Calculated properties

formula & symmetry & system & method & remark & E$_{vac}$ − E$_F$ [eV] \\
\hline
Al6As3SbP2 & Cm & (010) surface, 6.0 Å film & PBEsol & doubtful & 5.03 \\